Calculated properties

3C-SiC in No. 216, hydrogen–nitrogen defect pair (Hᵢ–N_C), 3C polytype, charge 0, C2v symmetry, atom: the defect's H, with 4 Si as neighbours by r2SCAN → Einstein frequency along the stiffest axis (all other atoms fixed) 1623 1/cm, single-atom vibrational frequency along the axis of intermediate stiffness with all other atoms frozen 1420 1/cm, lowest principal Einstein frequency of the atom with the rest of the lattice held fixed 1332 1/cm
B1 N1 in No. 216, magnesium–carbon defect pair (Mg_B–C_N), charge -1, C3v symmetry, atom: the defect's C, with 3 B and 1 Mg as neighbours by PBEsol at r2SCAN's lattice → Einstein frequency along the stiffest axis (all other atoms fixed) 990 1/cm